DFT results

MgGa2GeN4 (space group I-4) / PET-OMAD-S (machine-learned potential) / E_form: -0.63 eV per atom
indium triphosphide (InP₃) (space group R3̄m) / PET-MAD-S 1.6 (machine-learned potential) / E_form: -0.13 eV per atom
CaCu₅ (space group P6/mmm) / DFT-PBEsol / E_form: -0.10 eV per atom
Al₂InP₂Sb (space group P3m1) / revTPSS (remark: doubtful: it includes the strain energy of another functional's geometry) / E_form: -0.22 eV per atom
AsBGaSb (space group R3m) / DFT-r2SCAN / E_form: -0.02 eV per atom
Ga₂InN₃ (space group I4̄m2) / PET-OMAD-S (machine-learned potential) / E_form: -0.37 eV per atom
L12-ordered Au₃Cu / DFT-PBE / E_form: -0.03 eV per atom; vs experimental value: Au3Cu (phase not stated): formation enthalpy -16.1 kJ/mol (298 K)
ordered Hf₀.₅Ti₁.₅N (space group Amm2) / PET-OMat-S (machine-learned potential) / E_form: -1.32 eV per atom
TiNbCN (space group Pmm2) / DFT-r2SCAN / E_form: -0.82 eV per atom
Al₃PSb₂ (space group I4̄m2) / DFT-PBE / E_form: -0.26 eV per atom
rock salt indium(III) nitride / DFT-PBEsol / E_form: 0.17 eV per atom; vs experimental value: InN (wurtzite, P63mc): formation enthalpy -21 kJ/mol (298 K)
ordered AgAl₀.₅Ga₀.₅Te₂ (space group I4̄) / DFT-PBE / E_form: -0.33 eV per atom